Computed values

a regular Sn-Al bond with added H near the interface of amorphous Al2O3 on SnO(001), 0.7 Å into the SnO from interface 1
functional: TASK
remark: one site in one model; shallow levels aren't counted; the passivant doesn't stay bonded at the defect; the defect moves or rebonds away from this site
stable charge with the Fermi level at the VBM of SnO: 1 e
stable charge with the Fermi level at the CBM of SnO: -1 e